Simulation summary

Calculations on Rb2NaMnH6 (No. 164) with SevenNet-0 (machine-learned potential) yield a lowest optical phonon at the zone centre (negative if imaginary) of -477.1 cm⁻¹.